| compound | symmetry | case | theory | remark | result |
|---|---|---|---|---|---|
| SiO2(101) (α-cristobalite, single SiOH: 4.9 nm⁻²) | - | surface O atom (bonded to H and Si, and to Ru of the adsorbate; donating an H bond to O; 0.1 Å below the adsorbate-free surface's top heavy atom) beside the adsorbed product of the step O-H* + Ru(EtCp)(dmpd) → O-Ru(dmpd)* + EtCpH (dmpd = 2,4-dimethylpentadienyl), coverage 0.61 per nm² | PBEsol ΔSCF on r²SCAN+rVV10 geometries | its lab check passed, but had no case like this; the product may have lower forms | oxygen 1s ionisation energy referred to the adsorbate-free surface's vacuum level after calibration against a single measured line 538.89 eV; binding energy offset of the oxygen 1s photoemission peak from the substrate's own peak 0.95 eV |
| a-InGaZnO4 | - | O atom (bonded to 3 Ga and 1 Zn; 2.75 Å from the defect) at an O vacancy (charge +2; the missing O was bonded to 1 In, 2 Ga and 1 Zn; nearest metals Ga at 2.3 Å, In at 2.4 Å, Ga at 2.5 Å, Ga at 2.8 Å and Zn at 2.9 Å) | HSE06 on r²SCAN geometries | such values missed their lab check; a learned potential made the glass | oxygen-17 quadrupolar coupling C_Q -3.18 MHz |
| O vacancy at the 180° domain boundary on the (010) plane in polar Pca2₁ HfO2 | - | with the tetragonal pattern reversed and the polar layers in register, which is locally Pbca, charge +2, defect at (0.25, 0.25, 0.25) of the non-polar parent's cell, 4-fold O site, one defect per 53 Å² of wall | LDA on r²SCAN+rVV10 geometries | not checked against measurements; uncorrected for its images' field, which can attract the wall | defect binding energy at the domain wall, where positive values favour binding -0.005 eV; magnitude of the defect energy difference between the two domains 0.001 eV |
| F interstitial in amorphous In-Zn-O (In:Zn = 1:5) | - | at a site where it rests at charge -1 as a fluoride ion, with F bonded to Zn at 1.98 Å, Zn at 1.98 Å, Fermi level at the conduction band minimum, against ½F2 | HSE06 | a learned potential made the glass; not checked against measurements; one site in one model | energy of formation for charge state -1 -3.12 eV |
| Σ67 (972)[-111] symmetric tilt grain boundary in bcc Mo | - | - | RPBE | the same calculation in r2SCAN missed its lab check | grain boundary energy 1.817 J m-2 |
| Ru(0001), with a full layer of H in fcc hollows | - | O atom (bonded to 2 O, and to Ru of the surface) of intact adsorbed O3, coverage 0.99 per nm² | RPBE ΔSCF on r²SCAN+rVV10 geometries | at best metastable, as a reacted form is lower; a bond of the surface opens | binding energy of the O 1s photoemission line (zero at the Fermi level, calibrated using one measured line) 533.10 eV |
| NH2/NH-terminated amorphous Si3N4 (4.3 NH2/nm², 4.3 NH/nm²) | - | dicarbonyl(methylcyclopentadienyl)(nitrosyl)molybdenum adsorbed on a full inhibitor layer of acetylacetone (enol) (bound by Hacac + NH2* → C5H7O2* + NH3; 3.4 per nm²), less one molecule per cell,, 1.16 nm² cell | r²SCAN+rVV10 | not checked against measurements; one patch of a glass that a learned potential made; the slab has a lower form | E_ads of the molecule (negative = bound) -0.82 eV |
| platinum silicide | Pnma, #62 | Cl at an interstitial site | RPBE + defect scattering theory | not checked against measurements; the crystal distorts easily, so it may depend on the cell; a host atom left its site as it relaxed | Tr(Δρ0)/(3c) (c → 0) 48.7 μΩ cm per at.% |
| process e⁻ + P(SiH3)3 → P(SiH3)2 + SiH3⁻ (dissociative attachment, gas phase) | - | - | B2GP-PLYP-D3(BJ)//ωB97X-D3(BJ) | not checked against measurements | thermodynamic threshold energy at 0 K 1.89 eV |
| GaP | F-43m | Tl on Ga's site at the antiphase boundary on (110), after sliding sideways from the ideal structure, charge 0 | HSE06 on r²SCAN geometries (VASP) | not checked against measurements; the reference site may not be converged | segregation energy at the site closest to the fault plane (negative = bound) -0.250 eV |
| bare Si(100), with buckled dimers (p(2×2)) | - | Cr atom (bonded to 6 C) of intact adsorbed Cr(CO)6, coverage 0.85 per nm² | r²SCAN on r²SCAN+rVV10 geometries | less sure, as electrons probably drifted into a level that the hole pulls down | net Bader charge of the core-ionized chromium atom, core-hole charge included 0.99 e; extra electrons in the adsorbate's Bader volumes with the core hole relative to the ground state (overestimate of charge transfer) 0.28 |
| reactant complex (RC) of the protolysis Ga(CH3)3(g) + H2O2(g) → Ga(CH3)2(OOH)(g) + CH4(g) | - | singlet | ωB97M-V//ωB97X-D3(BJ) | not checked against measurements | H − H(separated reactants) at 298 K -41.3 kJ/mol |
| the aqueous cleavage of the Zn-O bond of Zn(OH)(H2O)2-OZn(OH)(H2O)2 (a cluster model of an oxide of In, Ga, Zn or Sn, such as IGZO or ITO) by Cl⁻ | - | 3 further explicit waters, etchant at 1 mol/L, a path on which the metal first binds the new group | ωB97M-V/SMD//B3LYP-D4 | this method missed its lab check; the metal has fewer neighbors than in many solids, so may react far more easily than its film; the metal may hold too few waters; ωB97M-V's barriers on metals are below measured ones; forms with a further bridge, which can be much lower, were left out | maximum Gibbs energy rise from the reactants or any minimum to a later transition state at 25 °C 36.6 kJ/mol; lg(k/s⁻¹) per bond from Eyring theory at 25 °C and c(etchant) = 1 mol/L 6.4 |
| a-InGaO (In:Ga = 1:1) | - | O atom (bonded to 3 Ga at 1.81 to 2.05 Å), defect-free, quenched sample 1 | LAK on r²SCAN geometries | such values missed their lab check; a learned potential made the glass | oxygen-17 quadrupolar coupling C_Q 4.62 MHz |
| wurtzite AlN | P63mc | interstitial Zn, neutral | HSE06 (partly with r²SCAN force constants) + T-matrix | not checked against measurements | phonon frequency at the scattering resonance 2.5 THz |
| an adlayer of AlCl on Ir(111) | - | 1.03 nm² cell | r²SCAN+rVV10//rev-vdW-DF2 | not checked against measurements | coverage-averaged adsorption energy at 1.0/nm², per adsorbate, negative when stable -4.18 eV; coverage-averaged adsorption energy at 7.8/nm², per adsorbate, negative when stable -4.38 eV; coverage-averaged adsorption energy at 8.7/nm², per adsorbate, negative when stable -4.18 eV; coverage-averaged adsorption energy at 9.7/nm², per adsorbate, negative when stable -4.06 eV; coverage-averaged adsorption energy at 10.7/nm², per adsorbate, negative when stable -3.88 eV |
| reaction Ru(CO)5(g) + 3 [AlH(CH3)2]2(g) → RuAl6(s) + 5 CO(g) + 6 CH3(g) + 6 CH4(g) | - | - | r²SCAN+rVV10//rev-vdW-DF2 | this method missed its lab check, putting depositions too far uphill | ΔEel for the reaction 8.82 eV; free energy of reaction, ΔGr, at 200 °C and a partial pressure of 1 bar for each gas 0.53 eV; free energy of reaction, ΔGr, at 300 °C and a partial pressure of 1 bar for each gas -1.10 eV; free energy of reaction, ΔGr, at 400 °C and a partial pressure of 1 bar for each gas -2.69 eV |
| an adlayer of CHC on Si-terminated IrSi(011) (axes b < a < c) | - | 1.57 nm² cell | optB88-vdW//rev-vdW-DF2 | not checked against measurements; the surface itself rearranges; lies above a mixture of thinner and denser layers in rev-vdW-DF2 | average formation energy per adsorbate with respect to CH4 and H2 gases, 6.4 adsorbates/nm² 3.58 eV; average formation energy per adsorbate with respect to CH4 and H2 gases, 11.4 adsorbates/nm² 3.89 eV |
| α-Al2O3 | R-3c | C on Al's site next to interstitial O, charge 0, spin 1/2, about C1 symmetry, nucleus: Al with 6 O at 1.80 to 2.02 Å, 1.86 Å from the atom with the most spin | DD-PBE0 on HSE06 geometries | this charge is never the stable one; the isotropic part lacks core polarization | ²⁷Al isotropic hyperfine coupling constant -12.1 MHz; b(²⁷Al) = (A∥ − A_iso)/2 0.80 MHz |
| OH⁻-induced rupture of the Si–Si bond in the model SiGe cluster SiH2(OH)-Si(SiH3)2GeH3 in water | - | 3 further explicit waters, etchant at 1 mol/L, associative path | ωB97M-V/C-PCM//B3LYP-D4 | this method missed its lab check | maximum Gibbs energy rise from the reactants or any minimum to a later transition state at 25 °C 49.3 kJ/mol; lg(k/s⁻¹) per bond from Eyring theory at 25 °C and c(etchant) = 1 mol/L 4.2 |